Computed values

Formula, Case, Functional, Remark, Energy of the crystal that it was cut from relative to the bulk monoclinic (P21/c) phase [meV per cation]
vacuum-separated HfO2 (100) slab containing 8 cation planes and constructed from the tetragonal structure (space group P42/nmc), "Miller indices referred to a 3.6 × 3.6 × 5.2 Å cell, 1 H2O adsorbed per 37 Å² surface cell on each side", r2SCAN+rVV10, not checked against measurements, 127.8
"free-standing ZrO2 slab (parent phase: polar orthorhombic Pca21, orientation: (001), cation layers: 7)", "polar axis ∥ c, adsorbate-free, P+ and P− faces refer to the as-cut slab", PBEsol on r2SCAN+rVV10 geometries, not checked against measurements, 52.3
"free-standing Hf0.5Zr0.5O2 slab (parent phase: polar orthorhombic Pca21, orientation: (001), cation layers: 2)", "c-axis polarization, alternating hafnium and zirconium planes, uptake of 1 OH⁻ per 26 Å² on the positive face and as many H⁺ on the negative face", LDA on r2SCAN+rVV10 geometries, not checked against measurements, 43.9